Q: What does PBEsol give for calcite-type InBO3 [R-3c]?
A: The hole conductivity effective mass (directional harmonic mean) is 1.538 m0.